Computed values

## In5GaAl4P10 (Pm)
DFT-PBEsol results
theoretical density: 3.867 g/cc
mean distance to the closest neighbouring atom: 2.409 Å
unit-cell parameter a: 6.939 Å
lattice constant b: 4.014 Å
c-axis lattice parameter: 16.52 Å
cell angle beta (conventional cell): 98.01 deg